According to DFT (r2SCAN), Gd,Nb-codoped polar orthorhombic HfO<sub>2</sub> (Pca2₁) with 6.25% Gd and 6.25% Nb on the cation sites (stress-free, one quasi-random Hf28Gd2Nb2O64 cell, lowest unconstrained path found for polarization reversal in 32 formula units) (remark: not checked against measurements; its saddle is one of uniform reversal) has an energy barrier to polarisation reversal, ΔE<sub>b</sub> of 52.1 meV per formula unit. According to DD-PBE0, N on O's site in amorphous Ga-Zn oxide (Ga:Zn = 5:1) (at an O site originally bonded to Ga at 1.84 Å, Ga at 1.86 Å, Zn at 2.03 Å, Fermi level at the conduction band minimum, against ½N2 and ½O2) (remark: a learned potential made the glass; not checked against measurements, and a related check on crystals missed; one site in one model) has a formation energy in charge state +1 of 7.01 eV and a formation energy in charge state -1 of 2.41 eV. At the harmonic transition-state theory on optB88-vdW//rev-vdW-DF2 level, the bond scission of adsorbed CHCOH that gives CCOH* and H* on iridium (211) (remark: the same calculation in rev-vdW-DF2 missed its lab check on barriers) shows a log10(k<sub>f</sub>/s⁻¹) at 200 °C of 7.2, a log10(k<sub>f</sub>/s⁻¹) at 300 °C of 8.3, a log10(k<sub>f</sub>/s⁻¹) at 400 °C of 9.1, a log10 of the site-normalized backward rate constant in s⁻¹ at unit coverages, 300 °C of 5.8 and a log10 γ at 300 °C, γ = reaction probability per gas-surface collision of 0.0. According to PBEsol ΔSCF on r2SCAN+rVV10 geometries, an N atom (in C4H11N2, which has no bond to the surface; bonded to H and 2 C; donating an H bond to O; N-C 1.32 to 1.46 Å) of reacted N,N'-dimethylacetamidine (turned into C4H11N2 (with H from the slab, with no bond to the surface)) on SiO<sub>2</sub>(101) (α-cristobalite, single SiOH: 4.9 nm⁻²) (coverage 0.61 per nm²) (remark: its lab check passed, but had no case like this; other products may be lower) has an E<sub>B</sub>(N 1s) (adsorbate-free surface E<sub>vac</sub> = 0, calibrated to one experimental line) of 405.80 eV. According to B3LYP-D4/C-PCM with no outer waters, the aqueous [CoCl<sub>3</sub>(H<sub>2</sub>O)<sub>3</sub>] complex (octahedral, singlet) has a shortest Co–Cl bond distance of 2.235 Å, a Co–Cl bond length (max) of 2.268 Å, a d<sub>min</sub>(Co–OH2) of 1.942 Å and a longest Co–O(H2O) bond of 1.997 Å. At the B2GP-PLYP-D3(BJ)//ωB97X-D3(BJ) level, gaseous Mo(NtBu)(NH2)⁺ (triplet, cation of: amido(tert-butylimido)molybdenum) (remark: the singlet is spin-contaminated, so the true gap is probably about twice this; spin-contaminated) shows a ΔE(triplet → singlet) excluding zero-point energy of 0.08 eV. At the hybrid DFT (HSE06) level, Si self-diffusion along the Σ5 (210)[001] symmetric tilt grain boundary in diamond-cubic Si (charge 0) (remark: not checked against measurements) shows a Si vacancy formation energy of 2.17 eV and an E^f<sub>SIA</sub> (Si) of 2.84 eV. At the LAK level, cubic Laves phase Al<sub>2</sub>Y (remark: not checked against measurements) shows a ballistic conductance per unit area across the (001) plane of 0.406 ×10¹⁵ S/m², a ballistic conductance per unit area across the (110) plane of 0.414 ×10¹⁵ S/m², a ballistic conductance per unit area across the (111) plane of 0.410 ×10¹⁵ S/m² and an orientation-averaged ballistic conductance per unit area of 0.415 ×10¹⁵ S/m². According to ωB97M-V//PBE0-D3(BJ), gaseous Ru(PhEt)(tBu-dad) (PhEt: ethylbenzene, tBu-dad: 1,4-di-tert-butyl-1,4-diazabutadiene) has a spin multiplicity 2S+1 of the electronic ground state of 1. According to DFT (LDA), Pca2₁ ZrO<sub>2</sub> with 6.25% Ti on the cation sites ((111) film at +2% biaxial strain, one quasi-random Zr30Ti2O64 cell, single domain, axis 1 the long one and 3 along the polarization as counted from fluorite) (remark: not checked against measurements) has an elastic modulus C11 of 287 GPa, an elastic modulus C22 of 360 GPa, an elastic modulus C33 of 359 GPa, an elastic modulus C23 of 109 GPa, an elastic modulus C13 of 76 GPa and an elastic modulus C12 of 99 GPa. At the rev-vdW-DF2 level, Sb in place of one N atom in the top plane of the TiN(100) surface (Sb relaxes off the site) (remark: this method missed its lab check on pure metals; reference state: run without spin, though it may be magnetic) shows an E<sub>seg</sub> (vs. equivalent site 4.3 Å deep, negative when this site is preferred) of -9.75 eV. At the hybrid DFT (HSE06) level, normal Zn-O bond near the interface of a-Al<sub>2</sub>O<sub>3</sub> on a-InGaZn<sub>4</sub>O<sub>7</sub> (0.1 Å into the amorphous InGaZn4O7 from interface 2, total charge 0, reaction: Zn-O + H2O → Zn-OH + H-O) (remark: one path at one site in one model; the bonds that change differ from those named; an end point may not be fully relaxed; more than one step, with one saddle converged; not checked against measurements) shows a forward reaction barrier of 1.13 eV. According to PBE0-D3(BJ) on r2SCAN+rVV10 geometries, one triplet O2 molecule in borophosphosilicate glass with three B and two P to 14 Si (modelled as Si28B6P4O75) (at one cell's bottleneck, in a ring of 9 Si, 2 B and 11 O atoms, centred 2.05 Å from the nearest atom of the undisturbed glass, closest contact O to B 2.48 Å) (remark: not checked against measurements; the glass is a bond-switching model; the search can miss sites where the gas takes an electron or reacts) has an E<sub>a</sub> for permeation (highest transition state on the easiest route through the glass vs. the free gas) of 0.88 eV and a migration barrier from the lowest-energy site to the highest saddle point on the most favorable path through the glass of 1.04 eV. According to DFT (PBEsol), perovskite SrTiO3 with 4 Hf for Ti in 8 formula units (one quasi-random cell, stress-free, space group Cc, pseudocubic axes a ≤ b ≤ c, single domain at 0 K and fixed strain) (remark: the same calculation in r2SCAN+rVV10 missed its lab check; the cell is polar, so this may be a frozen ferroelectric's response; omits the quantum motion that keeps real SrTiO3 non-polar) has a smallest principal static dielectric constant ε<sub>s</sub>,min of 45.7, an intermediate principal component of the diagonalized static dielectric tensor of 55.8 and a max. principal static k-value of 77.8. At the harmonic transition-state theory on optB88-vdW//rev-vdW-DF2 level, the elementary step COH* → OH* + C* on IrAl(110) with mixed Al/Ir termination (remark: the same calculation in rev-vdW-DF2 missed its lab check on barriers) shows a log10(k<sub>f</sub>/s⁻¹) at 200 °C of 3.9, a log10(k<sub>f</sub>/s⁻¹) at 300 °C of 5.4, a log10(k<sub>f</sub>/s⁻¹) at 400 °C of 6.5 and a log10 of the site-normalized backward rate constant in s⁻¹ at unit coverages, 300 °C of 7.6. At the DFT (r2SCAN) level, LiPt (P-6m2) (remark: not checked against measurements) shows a spin-summed Fermi surface area of 31.4 Å⁻², a ⟨v<sub>F</sub>⟩ of 9.83 ×10⁵ m/s and a density of states at the Fermi level of 0.284 states/(eV atom). At the optB86b-vdW level, a parallel bilayer of boron phosphide on MoS2 sliding from AbA Bc to AbA Ca stacking (sites lettered from the bottom, anions in capitals, strained to a common lattice) (remark: not checked against measurements; sensitive to the choice of valence shells) shows an interlayer binding energy (in AbA Bc stacking) of 25.40 meV/Å². At the RPBE + defect scattering theory level, Ti on Si's site in CoSi2 (Fm-3m) (remark: not checked against measurements) shows a residual resistivity increase per at.% of defects, dilute limit of 8.91 μΩ cm per at.%. According to DFT (PBEsol), wurtzite-phase AlN in which 25% of the cations are replaced by magnesium and 25% by hafnium, with every second basal cation layer left undoped (stress-free, Al24Mg12Hf12N48 cell, single domain) (remark: not checked against measurements) has an e<sub>33</sub> of 2.18 C/m², an e<sub>31</sub> of -0.56 C/m², an e<sub>15</sub> of -0.36 C/m² and an e31,f piezoelectric coefficient of a substrate-clamped film of -1.99 C/m². At the rev-vdW-DF2 level, bond scission in adsorbed CC(O)CCO to give 2 CCO* on Mo(321) shows a length of the breaking C-C bond at the TS of 1.94 Å, an absolute value of the transition-state imaginary frequency, frozen slab of 388 1/cm, a net QTAIM charge on the adsorbate in the transition state of -2.74 e and a zero-point energy contribution to the forward activation barrier of -0.08 eV. At the vdW-DF2 level, the GeH<sub>4</sub> adsorption complex on clean Co(0001) (coverage 1.19 per nm², reacted: split into GeH (on Co) and 3 × H (on Co), 3 Ge-H bonds opened) shows a closest bonding distance of adsorbate Ge to surface Co of 2.36 Å. According to r2SCAN on r2SCAN+rVV10 geometries, a free-standing rutile (P42/mnm) SnO<sub>2</sub>(101) slab with 6 cation layers (with 1 NH3 taken up on each face per 27 Å² cell) (remark: not checked against measurements) has a γ<sub>surf</sub> (mean of both faces, relative to the crystal and free NH3 at 0 K) of 0.72 J m-2, a relative energy (bulk P42/mnm rutile plus free NH<sub>3</sub> at 0 K taken as zero) of 203.7 meV per cation and a [E(slab + n NH<sub>3</sub>) − E(bare slab) − n E(NH<sub>3</sub>)]/n of -1.702 eV. According to DFT (r2SCAN), an O atom (bonded to 4 Zn; 2.77 Å from the defect) at interstitial H (charge +1; as a hydroxyl; nearest metals Ga at 2.3 Å, Zn at 2.3 Å, Ga at 2.4 Å, Ga at 2.6 Å and Zn at 2.8 Å) in a-GaZnO (Ga:Zn = 1:1) (remark: not checked against measurements; a learned potential made the glass; without the cell's charged background, about 0.2 eV higher per unit of positive charge; with the core hole its sign may differ) has an initial-state ΔBE(O 1s) vs. the O mean in the defect-free film of 0.18 eV and a ΔE<sub>B</sub>(O 1s, initial state) with respect to the same site in the defect-free cell of 0.06 eV. At the rev-vdW-DF2 level, the reaction cyclo[CCCHCHCH]* → CHCHCHCC* on Al-terminated θ-CuAl2(001) shows a length of the breaking C-C bond at the TS of 2.36 Å, an absolute value of the transition-state imaginary frequency, frozen slab of 347 1/cm, a net QTAIM charge on the adsorbate in the transition state of -2.65 e and a zero-point energy contribution to the forward activation barrier of -0.10 eV. According to HSE06 + one-dimensional multiphonon theory, interstitial C in wurtzite AlN (P63mc) (net spin 1 μB at charge +1 and 2 μB at charge 0) (remark: the spin is unsure; other routes probably dominate; such values missed their lab check badly, and real capture can be far faster) has a direct nonradiative multiphonon electron capture cross section at T = 300 K, initial charge state +1 of 5.3e-21 cm², a direct nonradiative multiphonon electron capture cross section at T = 150 K, initial charge state +1 of 4.9e-21 cm², a direct nonradiative multiphonon electron capture cross section at T = 450 K, initial charge state +1 of 1.2e-20 cm², a nonradiative electron capture coefficient at 300 K, direct multiphonon emission, for a center initially in charge state +1 of 1.1e-13 cm³/s and a local Arrhenius activation energy of the electron-capture cross-section σ<sub>n</sub> at about 300 K, trap charge +1 before capture of 0.03 eV. At the r2SCAN+rVV10 level, Pca2₁ HfO<sub>2</sub> with 6.25% Si on the cation sites ((001) film at 0% biaxial strain, one quasi-random Hf30Si2O64 cell) shows a mass density of 10.130 g/cm³ and an effective polar phonon wavenumber of 292 1/cm. At the r2SCAN+rVV10 level, the reaction Hf(OiPr)4 → C12H27HfO4* + H* (by C-H scission; Hf(OiPr)4 = tetraisopropoxohafnium) at a full inhibitor layer of aniline (bound by aniline → C6H6N* + ½ H2; 5.4 per nm²) on bare Cu(111) (1.48 nm² cell) (remark: not checked against measurements; a surface atom is drawn up, over an unknown barrier; the inhibitors move aside, over an unknown barrier) shows an adsorbed-product state energy with respect to the isolated reactants of 1.54 eV. According to PBE0-D3(BJ)//ωB97X-D3(BJ), the gas-phase DEA reaction AlH<sub>3</sub>(C<sub>2</sub>H<sub>4</sub>) + e⁻ → AlH<sub>2</sub>(C<sub>2</sub>H<sub>4</sub>)⁻ + H (remark: not checked against measurements) has a thermochemical threshold E<sub>th</sub>(0 K) of 1.26 eV. According to r2SCAN+rVV10//rev-vdW-DF2, the reaction CHCHCHCHC* → CCHCHCHC* + H* on Ru(10-15) (remark: not checked against measurements) has an energy of reaction with all species adsorbed separately of -0.76 eV. According to RPBE//rev-vdW-DF2, Al(CH<sub>3</sub>)/Rh(111) (1.01 nm² cell) (remark: not checked against measurements) has a mean reaction energy per adsorbate for forming the adlayer from Al(s), CH<sub>4</sub>(g) and H<sub>2</sub>(g), at 9.9 nm⁻² of -0.43 eV and a mean reaction energy per adsorbate for forming the adlayer from Al(s), CH<sub>4</sub>(g) and H<sub>2</sub>(g), at 11.9 nm⁻² of 0.19 eV. At the transition-state theory on HSE06-D3(BJ)//r2SCAN+rVV10 level, the reaction O-H* + Ru(PhEt)(Et-chd) → O-Ru(PhEt)(Et-chd·H)* (Ru(PhEt)(Et-chd) = (1-ethyl-1,4-cyclohexadiene)(ethylbenzene)ruthenium) on amorphous Al2O3 with 7.2 OH per nm² (1.11 nm² cell, gas at 10 Pa) (remark: r2SCAN+rVV10 missed its lab check on sticking probabilities; a lower path may exist; crowded by its periodic images; one patch of a glass that a learned potential made; the slab has a lower form) shows an Arrhenius activation energy of the reaction from the adsorbed state at 250 °C of 1.69 eV, a log10 of the first-order rate constant for reaction of the adsorbed species, in s⁻¹, at 250 °C of -4.0, a log10 of the reverse rate constant in s⁻¹ at 250 °C of 8.7 and a log10 of the one-way (forward) rate per site in s⁻¹ at 250 °C, with no reverse reaction of -6.5. At the transition-state theory on HSE06-D3(BJ)//r2SCAN+rVV10 level, the reaction Hacac → acac* + H* (by O-H scission; Hacac = acetylacetone (enol)) on amorphous Ta<sub>2</sub>O<sub>5</sub> surface with an OH density of 4.7 nm⁻² (1.27 nm² cell, gas at 10 Pa) (remark: r2SCAN+rVV10 missed its lab check on sticking probabilities; one patch of a glass that a learned potential made; the slab has a lower form; with estimated vibrations) shows a log10 of the first-order rate constant for reaction of the adsorbed species, in s⁻¹, at 250 °C of 9.4.